Relaxed structures from a DFT study of Ir(acac)(CO)2 adsorbed on Ir(211) precovered with 5.5 H per nm²

They can include metastable forms and reference structures, such as a clean host or a free molecule. Learned potentials proposed many of the starting structures, and made any amorphous part.

A slab (C7H17Ir121O4), relaxed in rev-vdW-DF2 with the first 60 atoms held:
149
Lattice="13.643 0 0 -2.7286 13.3674 0 0 0 30" pbc="T T F"
Ir 6.822 0 6
Ir -0.273 1.337 6
Ir 6.276 2.674 6
Ir -0.819 4.01 6
Ir 5.73 5.347 6
Ir -1.364 6.684 6
Ir 5.184 8.02 6
Ir -1.91 9.357 6
Ir 4.639 10.694 6
Ir -2.456 12.031 6
Ir 2.183 0.446 6.788
Ir 8.732 1.782 6.788
Ir 1.637 3.119 6.788
Ir 8.186 4.456 6.788
Ir 1.091 5.792 6.788
Ir 7.64 7.129 6.788
Ir 0.546 8.466 6.788
Ir 7.094 9.803 6.788
Ir 0 11.139 6.788
Ir 6.549 12.476 6.788
Ir 11.187 0.891 7.575
Ir 4.093 2.228 7.575
Ir 10.642 3.565 7.575
Ir 3.547 4.901 7.575
Ir 10.096 6.238 7.575
Ir 3.002 7.575 7.575
Ir 9.55 8.912 7.575
Ir 2.456 10.248 7.575
Ir 9.004 11.585 7.575
Ir 1.91 12.922 7.575
Ir 0 0 8.363
Ir 6.549 1.337 8.363
Ir -0.546 2.674 8.363
Ir 6.003 4.01 8.363
Ir -1.091 5.347 8.363
Ir 5.457 6.684 8.363
Ir -1.637 8.02 8.363
Ir 4.912 9.357 8.363
Ir -2.183 10.694 8.363
Ir 4.366 12.031 8.363
Ir 9.004 0.446 9.151
Ir 1.91 1.782 9.151
Ir 8.459 3.119 9.151
Ir 1.364 4.456 9.151
Ir 7.913 5.792 9.151
Ir 0.819 7.129 9.151
Ir 7.367 8.466 9.151
Ir 0.273 9.803 9.151
Ir 6.822 11.139 9.151
Ir -0.273 12.476 9.151
Ir 4.366 0.891 9.938
Ir 10.914 2.228 9.938
Ir 3.82 3.565 9.938
Ir 10.369 4.901 9.938
Ir 3.274 6.238 9.938
Ir 9.823 7.575 9.938
Ir 2.729 8.912 9.938
Ir 9.277 10.248 9.938
Ir 2.183 11.585 9.938
Ir 8.732 12.922 9.938
Ir 6.804 -0.001 10.707
Ir 13.338 1.339 10.694
Ir 6.246 2.668 10.708
Ir 12.793 4.007 10.716
Ir 5.701 5.34 10.706
Ir 12.25 6.681 10.712
Ir 5.155 8.017 10.716
Ir 11.705 9.344 10.7
Ir 4.609 10.688 10.717
Ir 11.154 12.02 10.722
Ir 2.146 0.43 11.476
Ir 8.701 1.77 11.459
Ir 1.596 3.108 11.473
Ir 8.15 4.451 11.452
Ir 1.061 5.789 11.458
Ir 7.603 7.131 11.461
Ir 0.51 8.463 11.475
Ir 7.064 9.801 11.478
Ir -0.025 11.134 11.468
Ir 6.516 12.462 11.473
Ir 11.197 0.877 12.307
Ir 4.102 2.225 12.273
Ir 10.645 3.553 12.284
Ir 3.557 4.903 12.271
Ir 10.097 6.244 12.27
Ir 3.013 7.579 12.278
Ir 9.557 8.92 12.273
Ir 2.466 10.251 12.284
Ir 8.999 11.587 12.314
Ir 1.909 12.922 12.277
Ir 0.004 0.014 13.13
Ir 6.55 1.342 13.119
Ir 5.999 4.006 13.109
Ir -1.086 5.349 13.118
Ir 5.462 6.673 13.112
Ir -1.611 8.037 13.135
Ir 4.953 9.364 13.15
Ir -2.17 10.695 13.096
Ir 4.395 12.041 13.146
Ir -0.525 2.678 13.15
Ir 8.978 0.451 13.768
Ir 1.898 1.786 13.786
Ir 8.415 3.127 13.764
Ir 1.342 4.466 13.78
Ir 7.868 5.776 13.771
Ir 0.799 7.111 13.781
Ir 7.363 8.435 13.776
Ir 0.272 9.793 13.787
Ir 6.824 11.155 13.799
Ir -0.309 12.463 13.831
Ir 10.797 2.254 14.549
Ir 10.246 4.889 14.51
Ir 9.733 7.516 14.535
Ir 4.264 0.887 14.556
Ir 3.735 3.551 14.551
Ir 3.184 6.205 14.552
Ir 2.643 8.876 14.583
Ir 2.091 11.58 14.585
Ir 8.69 12.937 14.606
Ir 9.184 10.211 14.682
H 12.546 2.657 14.815
H 11.443 8.019 14.81
H 4.398 9.272 14.817
H 3.853 11.909 14.817
Ir -2.426 11.932 15.36
H 4.503 2.309 15.618
H 3.944 4.979 15.626
H 10.326 6.26 15.674
H 3.21 7.589 15.703
H 2.524 10.263 15.731
H 2.103 12.986 15.706
O 10.096 1.929 16.544
C 8.779 9.869 16.451
C -1.756 10.756 16.626
C 11.546 0.058 16.735
O 0.271 0.202 16.709
C 10.313 0.783 17.036
C 12.826 0.77 16.982
H 12.338 2.86 17.126
H 8.875 12.441 17.228
O -1.328 10.007 17.401
H 6.268 12.553 17.514
O 8.502 9.714 17.569
C 12.909 2.095 17.672
H 0.314 2.401 17.753
C 9.273 0.175 17.919
H 8.384 0.812 17.969
H 12.461 2.017 18.676
H 9.678 0 18.928

A slab (C7H17Ir121O4), relaxed in rev-vdW-DF2 with the first 60 atoms held:
149
Lattice="13.643 0 0 -2.7286 13.3674 0 0 0 30" pbc="T T F"
Ir 6.822 0 6
Ir -0.273 1.337 6
Ir 6.276 2.674 6
Ir -0.819 4.01 6
Ir 5.73 5.347 6
Ir -1.364 6.684 6
Ir 5.184 8.02 6
Ir -1.91 9.357 6
Ir 4.639 10.694 6
Ir -2.456 12.031 6
Ir 2.183 0.446 6.788
Ir 8.732 1.782 6.788
Ir 1.637 3.119 6.788
Ir 8.186 4.456 6.788
Ir 1.091 5.792 6.788
Ir 7.64 7.129 6.788
Ir 0.546 8.466 6.788
Ir 7.094 9.803 6.788
Ir 0 11.139 6.788
Ir 6.549 12.476 6.788
Ir 11.187 0.891 7.575
Ir 4.093 2.228 7.575
Ir 10.642 3.565 7.575
Ir 3.547 4.901 7.575
Ir 10.096 6.238 7.575
Ir 3.002 7.575 7.575
Ir 9.55 8.912 7.575
Ir 2.456 10.248 7.575
Ir 9.004 11.585 7.575
Ir 1.91 12.922 7.575
Ir 0 0 8.363
Ir 6.549 1.337 8.363
Ir -0.546 2.674 8.363
Ir 6.003 4.01 8.363
Ir -1.091 5.347 8.363
Ir 5.457 6.684 8.363
Ir -1.637 8.02 8.363
Ir 4.912 9.357 8.363
Ir -2.183 10.694 8.363
Ir 4.366 12.031 8.363
Ir 9.004 0.446 9.151
Ir 1.91 1.782 9.151
Ir 8.459 3.119 9.151
Ir 1.364 4.456 9.151
Ir 7.913 5.792 9.151
Ir 0.819 7.129 9.151
Ir 7.367 8.466 9.151
Ir 0.273 9.803 9.151
Ir 6.822 11.139 9.151
Ir -0.273 12.476 9.151
Ir 4.366 0.891 9.938
Ir 10.914 2.228 9.938
Ir 3.82 3.565 9.938
Ir 10.369 4.901 9.938
Ir 3.274 6.238 9.938
Ir 9.823 7.575 9.938
Ir 2.729 8.912 9.938
Ir 9.277 10.248 9.938
Ir 2.183 11.585 9.938
Ir 8.732 12.922 9.938
Ir 13.338 1.339 10.695
Ir 6.246 2.667 10.711
Ir 12.792 4.006 10.716
Ir 5.7 5.341 10.704
Ir 12.249 6.68 10.713
Ir 5.155 8.018 10.716
Ir 11.706 9.345 10.699
Ir 4.611 10.689 10.715
Ir 11.155 12.021 10.722
Ir 4.075 13.362 10.707
Ir 2.147 0.432 11.476
Ir 8.694 1.768 11.471
Ir 1.597 3.106 11.476
Ir 8.149 4.45 11.451
Ir 1.061 5.788 11.458
Ir 7.603 7.131 11.46
Ir 0.51 8.46 11.47
Ir 7.065 9.802 11.479
Ir -0.026 11.136 11.469
Ir 6.523 12.463 11.46
Ir 11.196 0.877 12.306
Ir 4.099 2.224 12.281
Ir 10.645 3.552 12.286
Ir 3.557 4.903 12.269
Ir 10.096 6.245 12.268
Ir 3.012 7.579 12.28
Ir 9.557 8.921 12.273
Ir 2.47 10.251 12.281
Ir 9.001 11.586 12.313
Ir 1.909 12.922 12.278
Ir 0.009 0.011 13.135
Ir 6.573 1.342 13.145
Ir -0.531 2.678 13.146
Ir 5.995 4.013 13.11
Ir -1.083 5.35 13.12
Ir 5.463 6.672 13.111
Ir -1.608 8.04 13.137
Ir -2.173 10.694 13.095
Ir 4.374 12.031 13.123
Ir 4.952 9.371 13.152
Ir 8.984 0.423 13.767
Ir 1.896 1.786 13.787
Ir 8.426 3.144 13.767
Ir 1.337 4.464 13.779
Ir 7.87 5.778 13.774
Ir 0.802 7.114 13.781
Ir 7.361 8.433 13.773
Ir 0.274 9.792 13.784
Ir 6.807 11.162 13.796
Ir -0.309 12.463 13.832
Ir 10.795 2.248 14.547
Ir 10.253 4.894 14.511
Ir 9.735 7.52 14.534
Ir 4.276 0.873 14.586
Ir 3.718 3.561 14.555
Ir 3.183 6.206 14.552
Ir 2.65 8.888 14.583
Ir 2.083 11.563 14.56
Ir 8.689 12.934 14.604
Ir 9.175 10.212 14.679
H 6.046 1.237 14.81
H 12.539 2.654 14.815
H 11.443 8.026 14.811
H 4.423 9.258 14.812
Ir -2.428 11.929 15.361
H 3.933 4.98 15.638
H 4.295 2.291 15.693
H 10.329 6.264 15.675
H 3.21 7.592 15.698
H 2.662 10.312 15.702
H 2.108 12.943 15.71
C 8.776 9.865 16.449
O 10.086 1.92 16.54
C -1.768 10.748 16.628
C 11.534 0.046 16.735
O 0.259 0.194 16.718
C 10.3 0.773 17.032
C 12.812 0.757 16.991
H 12.352 2.852 17.124
H 8.858 12.428 17.225
O -1.348 9.994 17.403
H 6.192 12.584 17.441
O 8.504 9.709 17.568
C 12.889 2.078 17.691
H 0.296 2.369 17.811
C 9.253 0.162 17.904
H 8.395 0.835 18.011
H 12.401 2.008 18.676
H 6.939 13.268 18.89

A slab (C7H17Ir121O4), relaxed in rev-vdW-DF2 with the first 60 atoms held:
149
Lattice="13.643 0 0 -2.7286 13.3674 0 0 0 30" pbc="T T F"
Ir 6.822 0 6
Ir -0.273 1.337 6
Ir 6.276 2.674 6
Ir -0.819 4.01 6
Ir 5.73 5.347 6
Ir -1.364 6.684 6
Ir 5.184 8.02 6
Ir -1.91 9.357 6
Ir 4.639 10.694 6
Ir -2.456 12.031 6
Ir 2.183 0.446 6.788
Ir 8.732 1.782 6.788
Ir 1.637 3.119 6.788
Ir 8.186 4.456 6.788
Ir 1.091 5.792 6.788
Ir 7.64 7.129 6.788
Ir 0.546 8.466 6.788
Ir 7.094 9.803 6.788
Ir 0 11.139 6.788
Ir 6.549 12.476 6.788
Ir 11.187 0.891 7.575
Ir 4.093 2.228 7.575
Ir 10.642 3.565 7.575
Ir 3.547 4.901 7.575
Ir 10.096 6.238 7.575
Ir 3.002 7.575 7.575
Ir 9.55 8.912 7.575
Ir 2.456 10.248 7.575
Ir 9.004 11.585 7.575
Ir 1.91 12.922 7.575
Ir 0 0 8.363
Ir 6.549 1.337 8.363
Ir -0.546 2.674 8.363
Ir 6.003 4.01 8.363
Ir -1.091 5.347 8.363
Ir 5.457 6.684 8.363
Ir -1.637 8.02 8.363
Ir 4.912 9.357 8.363
Ir -2.183 10.694 8.363
Ir 4.366 12.031 8.363
Ir 9.004 0.446 9.151
Ir 1.91 1.782 9.151
Ir 8.459 3.119 9.151
Ir 1.364 4.456 9.151
Ir 7.913 5.792 9.151
Ir 0.819 7.129 9.151
Ir 7.367 8.466 9.151
Ir 0.273 9.803 9.151
Ir 6.822 11.139 9.151
Ir -0.273 12.476 9.151
Ir 4.366 0.891 9.938
Ir 10.914 2.228 9.938
Ir 3.82 3.565 9.938
Ir 10.369 4.901 9.938
Ir 3.274 6.238 9.938
Ir 9.823 7.575 9.938
Ir 2.729 8.912 9.938
Ir 9.277 10.248 9.938
Ir 2.183 11.585 9.938
Ir 8.732 12.922 9.938
Ir 13.341 1.336 10.688
Ir 6.246 2.667 10.71
Ir 12.792 4.002 10.715
Ir 5.698 5.343 10.709
Ir 12.249 6.678 10.717
Ir 5.155 8.02 10.709
Ir 11.704 9.344 10.7
Ir 4.609 10.687 10.716
Ir 11.155 12.024 10.722
Ir 4.078 13.365 10.705
Ir 2.151 0.432 11.481
Ir 8.7 1.773 11.457
Ir 1.602 3.108 11.466
Ir 8.143 4.453 11.464
Ir 1.051 5.781 11.47
Ir 7.601 7.13 11.461
Ir 0.506 8.462 11.47
Ir 7.07 9.803 11.464
Ir -0.026 11.135 11.462
Ir 6.52 12.461 11.474
Ir 11.202 0.875 12.304
Ir 4.101 2.224 12.278
Ir 10.643 3.553 12.28
Ir 3.554 4.901 12.279
Ir 10.095 6.245 12.274
Ir 3.015 7.579 12.272
Ir 9.556 8.923 12.268
Ir 2.468 10.252 12.281
Ir 8.999 11.593 12.323
Ir 1.91 12.921 12.278
Ir 0.004 0.012 13.132
Ir 6.545 1.333 13.113
Ir 13.098 2.654 13.121
Ir 6.031 4.006 13.143
Ir -1.064 5.339 13.149
Ir 5.449 6.688 13.103
Ir -1.612 8.039 13.137
Ir 4.93 9.363 13.122
Ir -2.165 10.689 13.091
Ir 4.407 12.04 13.154
Ir 8.978 0.465 13.768
Ir 1.879 1.792 13.786
Ir 8.441 3.113 13.768
Ir 1.345 4.44 13.783
Ir 7.869 5.809 13.774
Ir 0.811 7.122 13.781
Ir 7.341 8.448 13.773
Ir 0.279 9.792 13.784
Ir 6.811 11.13 13.794
Ir -0.307 12.456 13.827
Ir 10.831 2.252 14.537
Ir 10.25 4.888 14.522
Ir 9.718 7.54 14.533
Ir 4.247 0.869 14.559
Ir 3.731 3.546 14.582
Ir 3.177 6.229 14.554
Ir 2.648 8.876 14.557
Ir 2.104 11.569 14.584
Ir 8.693 12.941 14.612
Ir 9.179 10.216 14.681
H 5.507 3.913 14.804
H 11.994 5.136 14.835
H 11.441 7.979 14.818
H 3.873 11.934 14.815
Ir -2.406 11.911 15.36
H 3.405 7.648 15.635
H 4.311 2.245 15.701
H 3.74 4.96 15.697
H 10.183 6.252 15.695
H 2.67 10.271 15.696
H 2.101 12.983 15.707
O 10.249 1.953 16.516
H 12.996 2.885 16.467
C 8.779 9.883 16.454
C -1.737 10.726 16.616
O 0.376 0.201 16.681
C 11.67 0.065 16.754
C 10.399 0.728 16.892
C 12.936 0.81 16.897
H 8.306 0.284 16.994
H 9.017 12.451 17.241
C 13.045 2.227 17.355
O -1.308 9.968 17.382
C 9.231 0.057 17.544
O 8.505 9.736 17.573
H 6.642 12.339 17.62
H 0.386 2.373 17.819
H 12.23 2.522 18.026
H 9.12 0.471 18.561

A slab (C7H17Ir121O4), relaxed in rev-vdW-DF2 with the first 60 atoms held:
149
Lattice="13.643 0 0 -2.7286 13.3674 0 0 0 30" pbc="T T F"
Ir 6.822 0 6
Ir -0.273 1.337 6
Ir 6.276 2.674 6
Ir -0.819 4.01 6
Ir 5.73 5.347 6
Ir -1.364 6.684 6
Ir 5.184 8.02 6
Ir -1.91 9.357 6
Ir 4.639 10.694 6
Ir -2.456 12.031 6
Ir 2.183 0.446 6.788
Ir 8.732 1.782 6.788
Ir 1.637 3.119 6.788
Ir 8.186 4.456 6.788
Ir 1.091 5.792 6.788
Ir 7.64 7.129 6.788
Ir 0.546 8.466 6.788
Ir 7.094 9.803 6.788
Ir 0 11.139 6.788
Ir 6.549 12.476 6.788
Ir 11.187 0.891 7.575
Ir 4.093 2.228 7.575
Ir 10.642 3.565 7.575
Ir 3.547 4.901 7.575
Ir 10.096 6.238 7.575
Ir 3.002 7.575 7.575
Ir 9.55 8.912 7.575
Ir 2.456 10.248 7.575
Ir 9.004 11.585 7.575
Ir 1.91 12.922 7.575
Ir 0 0 8.363
Ir 6.549 1.337 8.363
Ir -0.546 2.674 8.363
Ir 6.003 4.01 8.363
Ir -1.091 5.347 8.363
Ir 5.457 6.684 8.363
Ir -1.637 8.02 8.363
Ir 4.912 9.357 8.363
Ir -2.183 10.694 8.363
Ir 4.366 12.031 8.363
Ir 9.004 0.446 9.151
Ir 1.91 1.782 9.151
Ir 8.459 3.119 9.151
Ir 1.364 4.456 9.151
Ir 7.913 5.792 9.151
Ir 0.819 7.129 9.151
Ir 7.367 8.466 9.151
Ir 0.273 9.803 9.151
Ir 6.822 11.139 9.151
Ir -0.273 12.476 9.151
Ir 4.366 0.891 9.938
Ir 10.914 2.228 9.938
Ir 3.82 3.565 9.938
Ir 10.369 4.901 9.938
Ir 3.274 6.238 9.938
Ir 9.823 7.575 9.938
Ir 2.729 8.912 9.938
Ir 9.277 10.248 9.938
Ir 2.183 11.585 9.938
Ir 8.732 12.922 9.938
Ir 13.343 1.331 10.717
Ir 6.246 2.668 10.716
Ir 12.796 4.005 10.716
Ir 5.704 5.344 10.713
Ir 12.249 6.679 10.714
Ir 5.158 8.017 10.716
Ir 11.705 9.353 10.716
Ir 4.613 10.689 10.713
Ir 11.16 12.027 10.717
Ir 4.063 13.362 10.716
Ir 2.152 0.44 11.466
Ir 8.697 1.776 11.465
Ir 1.605 3.114 11.46
Ir 8.154 4.449 11.462
Ir 1.056 5.787 11.459
Ir 7.608 7.123 11.463
Ir 0.51 8.458 11.459
Ir 7.064 9.797 11.463
Ir -0.031 11.132 11.46
Ir 6.517 12.47 11.463
Ir 11.198 0.893 12.277
Ir 4.098 2.222 12.287
Ir 10.652 3.565 12.277
Ir 3.554 4.909 12.263
Ir 10.106 6.24 12.277
Ir 3.009 7.577 12.273
Ir 9.561 8.916 12.277
Ir 2.465 10.245 12.262
Ir 9.016 11.589 12.277
Ir 1.912 12.93 12.288
Ir 0.009 0.003 13.128
Ir 6.558 1.338 13.115
Ir -0.538 2.675 13.123
Ir 6.01 4.015 13.112
Ir -1.093 5.351 13.12
Ir 5.463 6.686 13.12
Ir -1.637 8.017 13.119
Ir 4.917 9.359 13.12
Ir -2.175 10.697 13.123
Ir 4.374 12.03 13.113
Ir 8.972 0.439 13.779
Ir 1.879 1.782 13.779
Ir 8.425 3.114 13.78
Ir 1.321 4.455 13.776
Ir 7.878 5.788 13.779
Ir 0.782 7.123 13.777
Ir 7.333 8.46 13.78
Ir 0.233 9.79 13.776
Ir 6.788 11.132 13.779
Ir -0.302 12.466 13.779
Ir 3.724 3.581 14.525
Ir 3.171 6.219 14.547
Ir 2.626 8.891 14.547
Ir 2.1 11.535 14.527
Ir 4.307 0.881 14.615
Ir 10.813 2.208 14.554
Ir 10.266 4.882 14.554
Ir 9.72 7.555 14.553
Ir 9.177 10.229 14.552
Ir 8.631 12.901 14.555
H 4.814 2.439 15.322
H 2.633 13 15.35
H 11.559 0.967 15.628
H 11.013 3.642 15.627
H 3.937 4.998 15.622
H 10.466 6.313 15.627
H 3.368 7.65 15.618
H 9.925 8.989 15.624
H 2.853 10.317 15.623
H 9.377 11.663 15.628
H 6.528 4.563 16.593
H 5.114 11.961 16.614
H 8.322 1.843 17.332
Ir 3.98 0.868 17.438
C 7.265 1.605 17.445
C 2.4 1.852 17.408
C 0.243 12.67 17.425
O 1.422 2.457 17.453
C 6.863 4.09 17.534
O -0.382 11.705 17.482
C 5.232 12.552 17.54
C 6.914 0.254 17.556
C 6.371 2.677 17.553
H 7.956 4.152 17.589
H 6.248 12.963 17.567
O 5.086 2.563 17.661
O 2.975 13.177 17.666
H 6.407 4.658 18.358
H 5.078 11.864 18.383

A slab (C7H17Ir121O4), relaxed in rev-vdW-DF2 with the first 60 atoms held:
149
Lattice="13.643 0 0 -2.7286 13.3674 0 0 0 30" pbc="T T F"
Ir 6.822 0 6
Ir -0.273 1.337 6
Ir 6.276 2.674 6
Ir -0.819 4.01 6
Ir 5.73 5.347 6
Ir -1.364 6.684 6
Ir 5.184 8.02 6
Ir -1.91 9.357 6
Ir 4.639 10.694 6
Ir -2.456 12.031 6
Ir 2.183 0.446 6.788
Ir 8.732 1.782 6.788
Ir 1.637 3.119 6.788
Ir 8.186 4.456 6.788
Ir 1.091 5.792 6.788
Ir 7.64 7.129 6.788
Ir 0.546 8.466 6.788
Ir 7.094 9.803 6.788
Ir 0 11.139 6.788
Ir 6.549 12.476 6.788
Ir 11.187 0.891 7.575
Ir 4.093 2.228 7.575
Ir 10.642 3.565 7.575
Ir 3.547 4.901 7.575
Ir 10.096 6.238 7.575
Ir 3.002 7.575 7.575
Ir 9.55 8.912 7.575
Ir 2.456 10.248 7.575
Ir 9.004 11.585 7.575
Ir 1.91 12.922 7.575
Ir 0 0 8.363
Ir 6.549 1.337 8.363
Ir -0.546 2.674 8.363
Ir 6.003 4.01 8.363
Ir -1.091 5.347 8.363
Ir 5.457 6.684 8.363
Ir -1.637 8.02 8.363
Ir 4.912 9.357 8.363
Ir -2.183 10.694 8.363
Ir 4.366 12.031 8.363
Ir 9.004 0.446 9.151
Ir 1.91 1.782 9.151
Ir 8.459 3.119 9.151
Ir 1.364 4.456 9.151
Ir 7.913 5.792 9.151
Ir 0.819 7.129 9.151
Ir 7.367 8.466 9.151
Ir 0.273 9.803 9.151
Ir 6.822 11.139 9.151
Ir -0.273 12.476 9.151
Ir 4.366 0.891 9.938
Ir 10.914 2.228 9.938
Ir 3.82 3.565 9.938
Ir 10.369 4.901 9.938
Ir 3.274 6.238 9.938
Ir 9.823 7.575 9.938
Ir 2.729 8.912 9.938
Ir 9.277 10.248 9.938
Ir 2.183 11.585 9.938
Ir 8.732 12.922 9.938
Ir 13.343 1.335 10.702
Ir 6.244 2.671 10.713
Ir 12.791 4.002 10.719
Ir 5.7 5.345 10.709
Ir 12.251 6.678 10.713
Ir 5.156 8.02 10.714
Ir 11.707 9.347 10.703
Ir 4.612 10.689 10.712
Ir 11.155 12.024 10.718
Ir 4.07 13.362 10.712
Ir 2.148 0.434 11.479
Ir 8.694 1.774 11.47
Ir 1.597 3.108 11.479
Ir 8.152 4.454 11.453
Ir 1.058 5.784 11.457
Ir 7.602 7.128 11.462
Ir 0.509 8.456 11.466
Ir 7.067 9.801 11.461
Ir -0.037 11.135 11.472
Ir 6.519 12.47 11.463
Ir 11.192 0.885 12.305
Ir 4.098 2.226 12.28
Ir 10.648 3.543 12.3
Ir 3.555 4.904 12.27
Ir 10.102 6.243 12.26
Ir 3.015 7.579 12.273
Ir 9.562 8.907 12.26
Ir 2.471 10.251 12.271
Ir 9.001 11.601 12.288
Ir 1.907 12.922 12.28
Ir 0.007 0.008 13.139
Ir 6.57 1.347 13.144
Ir -0.524 2.672 13.149
Ir 5.997 4.019 13.116
Ir -1.08 5.349 13.113
Ir 5.458 6.686 13.109
Ir -1.605 8.031 13.143
Ir 4.929 9.368 13.12
Ir -2.17 10.69 13.105
Ir 4.381 12.027 13.128
Ir 8.971 0.431 13.757
Ir 1.901 1.785 13.792
Ir 8.419 3.146 13.767
Ir 1.344 4.465 13.784
Ir 7.857 5.79 13.77
Ir 0.811 7.116 13.78
Ir 7.349 8.472 13.78
Ir 0.285 9.787 13.779
Ir 6.798 11.134 13.794
Ir -0.294 12.472 13.825
Ir 10.244 4.915 14.531
Ir 9.713 7.538 14.526
Ir 4.288 0.875 14.589
Ir 10.804 2.238 14.603
Ir 3.723 3.565 14.556
Ir 3.196 6.224 14.552
Ir 2.66 8.891 14.553
Ir 9.172 10.183 14.591
Ir 2.115 11.553 14.552
Ir 8.687 12.918 14.584
H 6.055 1.249 14.813
H 12.615 2.442 14.807
H 11.435 8.025 14.809
Ir 11.169 11.867 15.437
H 11.066 3.81 15.567
H 3.949 4.987 15.629
H 3.417 7.655 15.62
H 2.885 10.329 15.619
H 4.301 2.294 15.696
H 10.322 6.259 15.681
H 2.13 12.944 15.699
C 9.933 10.419 16.394
O 9.912 1.766 16.52
C -1.06 11.177 16.457
C 8.615 13.258 16.739
O 0.066 0.063 16.883
C 10.085 0.593 16.961
C 12.595 0.592 17.12
O -0.294 10.775 17.223
H 8.623 12.255 17.189
H 12.136 2.678 17.333
H 6.083 12.289 17.307
O 9.853 10.064 17.52
H 8.047 0.518 17.626
C 6.243 13.303 17.709
C 12.611 1.868 17.904
H 0.003 2.14 18.139
H 12.029 1.747 18.832
H 6.52 13.186 18.77
